Calculated properties

With HSE06, we obtain for As on the S site (AsS) (5-fold site) in lanthanum yttrium sulfide in P2₁/m, No. 11 (1 in 24) a lattice constant a of 7.922 Å, a lattice constant b of 4.021 Å, a lattice constant c of 7.940 Å, a mean distance from the doped site to its 5 nearest neighbours of 2.998 Å and a change in volume per atom of 0.690 %. Calculations on a (001) slab of Rh₂Mo in Pnma, No. 62 (12.3 Å film) with r²SCAN+SOC yield a work function of 4.28 eV. With r²SCAN, we obtain for Co on the Ru site (CoRu) in Ru₄YLa in F4̄3m, No. 216 (1 in 16) a density of states within about 0.4 eV of the Fermi level of 1.112 states/eV per atom, a spin polarisation near the Fermi level of -3.68 % and a largest spin moment on one atom of 1.791 μB. With PBEsol, we obtain for a (101̄0) slab of GaPd₂Ba in R3̄m, No. 166 (7.6 Å film) a work function of 3.28 eV. With r²SCAN, we obtain for Co₂Ti₃ in P4/mmm, No. 123 a volume of 14.1 Å³/atom. With PBEsol, we obtain for neutral Nb on the Sc site (NbSc) in Co₄NbSc in F4̄3m, No. 216 (24-atom cell) a density of states within about 0.4 eV of the Fermi level of 1.353 states/eV per atom, a spin polarisation near the Fermi level of -4.97 %, a net spin moment of the cell of 2.201 μB and a largest spin moment on one atom of 0.160 μB. Calculations on the (110) surface of CsO in Cmce (15.9 Å film) with r²SCAN yield an electron affinity of 0.45 eV. With r²SCAN, we obtain for neutral Ag on the Y site (AgY) in AgPtY₂ in P4/mmm, No. 123 (32-atom cell, from the pure elements) a formation energy of 0.85 eV. Calculations on the (11-20) surface of HfPd4Al3 in R-3m (4.4 Å film) with HSE06 yield a calculated band gap of 0.00 eV. With PBEsol, we obtain for Ni₃Pt₄Fe₂ in C2/m, No. 12 a formation energy of -0.16 eV/atom. With HSE06+BSE, we obtain for barium zincate in Cmcm, No. 63 a refractive index at 589 nm with excitons of 2.114. With r²SCAN, we obtain for the (100) surface of BaSr2Zn4 in Immm (11.0 Å film) a mean distance to the nearest neighbour of 2.933 Å, a distance between the film's outermost nuclei of 8.916 Å and a shortest distance between two atoms of 2.635 Å. With HSE12, we obtain for a (101̄0) slab of GaIn₂Mg₃Ca₃ in P6̄2m, No. 189 (6.9 Å film) (remark: doubtful: it includes the strain energy of another functional's geometry) a surface energy of 0.87 J/m2. With HSE06, we obtain for a neutral vacancy on the Yb sublattice (VYb) in Ru₂YbGe₂ in I4/mmm, No. 139 (25-atom cell, from the pure elements) (remark: doubtful: it includes the strain energy of another functional's geometry) a formation energy of 4.06 eV. Calculations on ZnCdTe₂ in P3m1, No. 156 with r²SCAN+D4 yield a calculated widest gap near the Fermi level of 1.270 eV and a calculated gap between filled and empty levels of 1.270 eV. With OFR2, we obtain for a neutral C interstitial in Ba4CaSn3O12 in Im-3m (40-atom cell, from the pure elements) (remark: doubtful: it includes the strain energy of another functional's geometry) a formation energy of -4.29 eV. Calculations on Cd on the Ga site (CdGa) (4-fold site) in Al₄Ga₂N₃P₃ in Cm, No. 8 (1 in 4) with r²SCAN+rVV10 (remark: doubtful) yield a substitution energy of 1.68 eV. With HSE06, we obtain for a (112̄0) thin film of ZnTaTiC (about 9 Å thick (on the ordered crystal's own axes), with Zr for the outermost Ti) a calculated band gap of 0.00 eV. Calculations on InGe₃ in I4/mmm, No. 139 with PET-MAD-S 1.6 (machine-learned potential) yield a volume of 20.6 Å³/atom. With r²SCAN, we obtain for SnHgSrBa in F4̄3m, No. 216 a lattice constant a of 8.257 Å. Calculations on a neutral vacancy on the Al sublattice (v_Al) in Al₃VZr₂ in R3̄m, No. 166 (24-atom cell) with LDA yield a density of states within about 0.4 eV of the Fermi level of 0.928 states/eV per atom. Calculations on a nanosheet of scandium iodide in R3̄, No. 148 (4 layers) with WC yield an ionization energy of 6.22 eV. With HISS, we obtain for Hf3Zn3N in Fd-3m a density of states within about 0.4 eV of the Fermi level of 0.458 states/eV per atom. With PBEsol, we obtain for the (010) surface of InAl4As2Sb3 in Cm (6.4 Å film) (remark: doubtful: the gap is so narrow that the bands may be crossed or inverted) a calculated smallest direct gap of 0.396 eV.